HSE06 + a hydrogenic model with r²SCAN's band mass predicts that H on Si's site in β-MoSi2 in P6222 (remark: an unsure finite-size correction; a less sure level; this method missed its lab check) has a double acceptor level (1−/2−) above E_v of 0.00 eV, a double acceptor level (1−/2−) below E_c of 0.54 eV, a triple acceptor level (2−/3−) above E_v of 0.02 eV and a triple acceptor level (2−/3−) below E_c of 0.51 eV.

HSE06 gives interstitial O inside the layer in free-standing monolayer 2H-MoTe2 (remark: such values missed their lab check) a donor level (1+/0) above E_v of -0.06 eV, a donor level (1+/0) below E_c of 1.63 eV and a vacuum-referenced (+1/0) charge transition level of -5.27 eV.

HSEsol gives Zn on In's site in InGaZnO4 in P2/m (with its cations ordered, in its lowest form at each charge) (remark: its two charges lie on unlike sites or axes; not checked against measurements) an acceptor level (0/1−) above E_v of 0.52 eV, a dε(0/-1)/dP, referenced to the VBM of 1 meV/GPa and a pressure derivative of the (0/-1) level depth below the conduction-band minimum of 22 meV/GPa.

dielectric-dependent range-separated hybrid r²SCAN predicts that OH on Se's site in free-standing monolayer 2H-WSe2 (remark: such values missed their lab check) has a donor level (1+/0) above E_v of 1.70 eV, a donor level (1+/0) below E_c of 0.88 eV, a vacuum-referenced (+1/0) charge transition level of -4.07 eV, an acceptor level (0/1−) above E_v of 2.18 eV, an acceptor level (0/1−) below E_c of 0.40 eV and a vacuum-referenced (0/-1) charge transition level of -3.59 eV.